DFT results

According to DFT (r2SCAN), the Si vacancy on Si-terminated C40 NbSi2(10-11) (top atoms shifted to the lowest form found in the cut's own cell) (remark: not checked against measurements; its lowest form is 2 × Si vacancy plus Si adatom; a lower path may exist; this form of the face wouldn't be stable in equilibrium) has a Vineyard attempt frequency (along [010]) of 22 THz and a magnitude of the saddle's imaginary frequency (along [010]) of 4.2 THz.